{"compound": "monoclinic HfO2", "space_group": "P21/c", "system": "Si on Hf's site next to Sn on Hf's site, in its lowest form at each charge", "method": "DFT-HSE06", "remark": "the supercell may bias an open shell's anisotropy; not checked against measurements", "thermodynamic transition level ε(+1/0) relative to the valence band maximum at a hydrostatic volumetric strain of -1.5% [eV]": 0.763, "thermodynamic transition level ε(+1/0) relative to the valence band maximum at a hydrostatic volumetric strain of +1.5% [eV]": 0.832, "CTL (+1/0) referenced to the valence band edge, -2% in-plane biaxial strain on (001) [eV]": 0.704, "CTL (+1/0) referenced to the valence band edge, +2% in-plane biaxial strain on (001) [eV]": 0.947, "defect level E(+1/0) − E_v, uniaxially stressed along [100] to -1% strain [eV]": 0.786, "defect level E(+1/0) − E_v, uniaxially stressed along [100] to +1% strain [eV]": 0.791}
{"compound": "wurtzite ZnO", "space_group": "P63mc", "system": "Na on Zn's site next to S on O's site, in its lowest form at each charge", "method": "DFT-HSE06", "remark": "the pair may not be bound; its two charges lie on unlike sites or axes; not checked against measurements", "thermodynamic transition level ε(+1/-1) relative to the valence band maximum at a hydrostatic volumetric strain of -1.5% [eV]": 0.920, "thermodynamic transition level ε(+1/-1) relative to the valence band maximum at a hydrostatic volumetric strain of +1.5% [eV]": 0.963, "CTL (+1/-1) referenced to the valence band edge, -2% in-plane biaxial strain on (001) [eV]": 0.991, "CTL (+1/-1) referenced to the valence band edge, +2% in-plane biaxial strain on (001) [eV]": 0.916, "defect level E(+1/-1) − E_v in the most stable orientation, uniaxially stressed along [100] to -1% strain [eV]": 0.961, "defect level E(+1/-1) − E_v in the most stable orientation, uniaxially stressed along [100] to +1% strain [eV]": 0.941}
{"compound": "CuAu-I ordered GaInAs2", "system": "complex formed by arsenic-site tellurium and an indium vacancy (Te_As–V_In), an ordered alloy, in its lowest form at each charge", "method": "DFT-HSE06", "remark": "not checked against measurements", "thermodynamic transition level ε(-1/-2) relative to the valence band maximum at a hydrostatic volumetric strain of -1.5% [eV]": 0.454, "thermodynamic transition level ε(-1/-2) relative to the valence band maximum at a hydrostatic volumetric strain of +1.5% [eV]": 0.449, "CTL (-1/-2) referenced to the valence band edge, -2% in-plane biaxial strain on (001) [eV]": 0.482, "defect level E(-1/-2) − E_v in the most stable orientation, uniaxially stressed to -1% strain along [100] in the tetragonal setting [eV]": 0.450, "defect level E(-1/-2) − E_v in the most stable orientation, uniaxially stressed to +1% strain along [100] in the tetragonal setting [eV]": 0.437}
{"compound": "m-ZrO2", "system": "complex formed by zirconium-site aluminum and zirconium-site germanium (Al_Zr–Ge_Zr), in its lowest form at each charge", "method": "DFT-HSE06", "remark": "its two charges lie on unlike sites or axes; not checked against measurements", "thermodynamic transition level ε(-1/-3) relative to the valence band maximum at a hydrostatic volumetric strain of -1.5% [eV]": 4.042, "thermodynamic transition level ε(-1/-3) relative to the valence band maximum at a hydrostatic volumetric strain of +1.5% [eV]": 3.825, "CTL (-1/-3) referenced to the valence band edge, -2% in-plane biaxial strain on (001) [eV]": 4.339, "CTL (-1/-3) referenced to the valence band edge, +2% in-plane biaxial strain on (001) [eV]": 3.631, "defect level E(-1/-3) − E_v, uniaxially stressed along [100] to -1% strain [eV]": 4.018, "defect level E(-1/-3) − E_v, uniaxially stressed along [100] to +1% strain [eV]": 3.829}
{"compound": "zircon-type HfSiO4", "system": "complex formed by oxygen-site nitrogen and hafnium-site titanium (N_O–Ti_Hf), in its lowest form at each charge", "method": "DFT-HSE06", "remark": "the supercell may bias an open shell's anisotropy; its two charges lie on unlike sites or axes; not checked against measurements", "thermodynamic transition level ε(+1/0) relative to the valence band maximum at a hydrostatic volumetric strain of -1.5% [eV]": 1.837, "thermodynamic transition level ε(+1/0) relative to the valence band maximum at a hydrostatic volumetric strain of +1.5% [eV]": 1.905, "CTL (+1/0) referenced to the valence band edge, -2% in-plane biaxial strain on (001) [eV]": 1.877, "CTL (+1/0) referenced to the valence band edge, +2% in-plane biaxial strain on (001) [eV]": 1.921, "defect level E(+1/0) − E_v in the most stable orientation, uniaxially stressed along [100] to -1% strain [eV]": 1.863, "defect level E(+1/0) − E_v in the most stable orientation, uniaxially stressed along [100] to +1% strain [eV]": 1.867}
{"compound": "Si", "system": "complex formed by gallium on a lattice site and tellurium on a lattice site (Ga_Si–Te_Si), in its lowest form at each charge", "method": "DFT-HSE06", "thermodynamic transition level ε(+1/0) relative to the valence band maximum at a hydrostatic volumetric strain of -1.5% [eV]": 1.064, "thermodynamic transition level ε(+1/0) relative to the valence band maximum at a hydrostatic volumetric strain of +1.5% [eV]": 1.095, "defect level E(+1/0) − E_v in the most stable orientation, uniaxially stressed along [110] to -1% strain [eV]": 0.984, "defect level E(+1/0) − E_v in the most stable orientation, uniaxially stressed along [110] to +1% strain [eV]": 1.017}
{"compound": "Si2N2O", "space_group": "Cmc21", "system": "B on Si's site next to N on O's site, in its lowest form at each charge", "method": "DFT-HSE06", "remark": "the supercell may bias an open shell's anisotropy; not checked against measurements", "thermodynamic transition level ε(0/-1) relative to the valence band maximum at a hydrostatic volumetric strain of -1.5% [eV]": 1.867, "thermodynamic transition level ε(0/-1) relative to the valence band maximum at a hydrostatic volumetric strain of +1.5% [eV]": 1.816, "CTL (0/-1) referenced to the valence band edge, -2% in-plane biaxial strain on (001) [eV]": 1.967, "CTL (0/-1) referenced to the valence band edge, +2% in-plane biaxial strain on (001) [eV]": 1.805, "defect level E(0/-1) − E_v, uniaxially stressed along [100] to -1% strain [eV]": 1.873, "defect level E(0/-1) − E_v, uniaxially stressed along [100] to +1% strain [eV]": 1.803}
{"compound": "β-Si3N4", "system": "complex formed by silicon-site boron and silicon-site magnesium (B_Si–Mg_Si), in its lowest form at each charge", "method": "DFT-HSE06", "remark": "the pair may not be bound; the supercell may bias an open shell's anisotropy; not checked against measurements", "thermodynamic transition level ε(-2/-3) relative to the valence band maximum at a hydrostatic volumetric strain of -1.5% [eV]": 2.657, "thermodynamic transition level ε(-2/-3) relative to the valence band maximum at a hydrostatic volumetric strain of +1.5% [eV]": 2.613, "CTL (-2/-3) referenced to the valence band edge, -2% in-plane biaxial strain on (001) [eV]": 2.614, "defect level E(-2/-3) − E_v in the most stable orientation, uniaxially stressed along [100] to -1% strain [eV]": 2.642, "defect level E(-2/-3) − E_v in the most stable orientation, uniaxially stressed along [100] to +1% strain [eV]": 2.636}